Computed values

crystal, symmetry, case, theory, remark, result, experiment
Zn₅Mg₃O₈, Pm, +1% biaxial strain in the (001) plane, DFT-PBE, -, volume 12.9 A^3/atom, -
Zn₂CrTe₃, Imm2, at 1.5 GPa, DFT-PBE, -, N(E) within ~0.2 eV of E_F 0.403 states/eV per atom; spin polarisation near the Fermi level 100 %; maximum local spin moment 3.602 μB, -
hexagonal trisodium bismuthide, P6₃/mmc, -, SevenNet-0 (machine-learned potential), without LO-TO splitting, top zone-centre optical mode 148 cm⁻¹, -
As (arsenic), -, "2D sheet, +3% uniaxial strain in its plane, at right angles to a shortest lattice vector, other dimensions held", hybrid DFT (HSE06), -, theoretical minimum direct band gap 0.923 eV, -
Mn₂SbBr, R3m, -, rev-vdW-DF2, -, density 5.756 g/cm3; average nearest-neighbor distance 2.543 Å; unit-cell parameter a 3.723 Å; c-axis lattice parameter 22.46 Å; mean bond length between the Sb site and its 4 nearest neighbours 2.661 Å, -
RuHfSr₂O₆, I4/m, -, SevenNet-l3i5 (machine-learned potential), without LO-TO splitting, top zone-centre optical mode 784 cm⁻¹, -
Sn2SbNbO6, P4/mmm, -, DFT-PBE, -, density 6.345 g/cm3; average nearest-neighbor distance 2.215 Å; unit-cell parameter a 4.149 Å; c-axis lattice parameter 8.332 Å; mean bond length between the Sb site and its 6 nearest neighbours 2.115 Å, -
Nb₂LiNaO₆, R3, -2.4% biaxial strain in the (0001) plane, PET-OMat-S (machine-learned potential), -, energy relative to the unstrained structure 8.145 meV/atom; average of the two in-plane principal stresses (tension taken as positive) -4.760 GPa, -
Sn₂AgCd₂, I4₁/amd, -, DFT-PBEsol, -, E_f 0.05 eV atom⁻¹, -
gamma-CuI, F-43m, -1.5% biaxial strain in the (111) plane, PBEsol+D3, -, m_h* (harmonic average over directions) 0.430 m_e; energy relative to the unstrained structure 2.810 meV/atom; average of the two in-plane principal stresses (tension taken as positive) -1.140 GPa, "unstrained CuI (F-43m): hole mass 1.4 m_e (from emission band temperature shift, exciton-electron collision emission)"
Bi₄GaAl₃, P-43m, +0.5% biaxial strain in the (001) plane, DFT-PBEsol, -, energy relative to the unstrained structure 0.221 meV/atom; average of the two in-plane principal stresses (tension taken as positive) 0.280 GPa, -
Pd2GeSi, P21, +3% biaxial strain in the (100) plane, PET-OMAD-S (machine-learned potential), -, energy relative to the unstrained structure 9.533 meV/atom; average of the two in-plane principal stresses (tension taken as positive) 3.322 GPa, -
Mo₃WO₁₂, Pm, -, DFT (LDA), doubtful: it includes the strain energy of another functional's geometry, E_f -2.24 eV atom⁻¹, -
BiKF₄, R-3m, -, DFT (LDA), -, compression modulus 57 GPa, -
W₃Ta₃N₄, P4mm, +2.25% uniaxial strain along [001], DFT-PBEsol, doubtful, energy relative to the unstrained structure 7.780 meV/atom, -
Li₃NaH₄, Pmmm, -, DFT (r2SCAN), doubtful, volume 9.5 A^3/atom, -